Calculated properties

SiSSe (#14) (+1% uniaxial deformation along [001]) was studied in GLLB-SC (remark: doubtful), where its orientationally averaged effective hole mass (harmonic average) equals 2.144 mₑ. AlMnNi₂C (#123) was studied in HSE06 hybrid DFT, where its theoretical electronic band gap equals 0.0 eV. C₄H₁₆Cl₄FeN₂ (#14) was studied in DFT-LDA, where its maximum spin magnetic moment on a single atom equals 3.282 Bohr magnetons. Experimentally, NbAl3 (I4/mmm) has a = 3.841, c = 8.609 Å (D0_22). Experimentally, NbAl3 (DO22, I4/mmm) has a density of 4.5 g/cm³ (approximate). D022 NbAl₃ was studied in r2SCAN meta-GGA, where its lattice parameter a equals 3.834 Å, its c-axis lattice parameter equals 8.578 Å, its density ρ equals 4.579 g cm⁻³, its ⟨d_NN⟩ equals 2.711 Å, its minimum first-shell coordination distance d_min of Al equals 2.711 Å and its longest center-to-vertex distance in the Al coordination polyhedron equals 2.876 Å.